Calculated properties

| Formula | Symmetry | Case | Method | Remark | Result | measured |
|---|---|---|---|---|---|---|
| triclinic Mg4SnGeSi2N8 | P1, No. 1 | - | rev-vdW-DF2 | doubtful: it includes the strain energy of another functional's geometry | formation energy -0.95 eV per atom | - |
| orthorhombic rhodium germanide | - | (0 0 1)-oriented surface, 13.0 Å thin film | PW91 | - | work function 4.35 eV | - |
| tetragonal K3NbO8 | I-42m, No. 121 | neutral point defect Va(O) (3-fold site), 24-atom supercell, referenced to the pure elements | MACE-MPA-0 (machine-learned potential) | - | formation energy -0.05 eV | - |
| rhombohedral MgSnN2 (magnesium tin nitride) | R3m, No. 160 | (11-20)-oriented surface, 6.8 Å thin film | HSE06 hybrid DFT | - | ionization potential 5.83 eV | - |
| HfTi2N2O | I4mm | - | SevenNet-0 (machine-learned potential) | without LO-TO splitting | highest zone-center phonon frequency 572 cm⁻¹ | - |
| tetragonal InSi2TaO8 | I-4m2, No. 119 | point defect Cd(In), 1 in every 4 substituted | MACE-MPA-0 (machine-learned potential) | - | substitution energy 2.08 eV | - |
| CoCuAl2 | Pmn21 | (100) surface, 4.1 Å film | DFT (PBEsol) | - | mean distance to the nearest neighbour 2.387 Å; distance between the film's outermost nuclei 2.508 Å; shortest distance between two atoms 2.365 Å | - |
| monoclinic ScVAs2Br2 | Pm, No. 6 | 2D form, 2-layer stack | PBE+D3(BJ) | - | mean distance to the nearest neighbour 2.506 Å; height between the outermost atoms 9.504 Å; mean spacing of the layers 6.148 Å | - |
| RuCoSi2 | P4/mmm | (110) surface, 4.1 Å film | DFT (PBEsol) | - | work function 5.07 eV | - |
| TaSn2SSe5 | - | 2D form | DFT (PBE) | - | density of states within about 0.4 eV of the Fermi level 0.241 states/eV per atom | - |
| rhombohedral FeF3 | R-3c | under +1.5% of biaxial strain in the (0001) plane | r2SCAN meta-GGA | - | largest spin moment on one atom 4.007 μB | unstrained FeF3 (rhombohedral, R-3c): ordered moment 4.45 μB (for Fe, neutron diffraction) |
| SiGeC2 | - | sheet | DFT (PBEsol) | - | ionization potential 5.03 eV | - |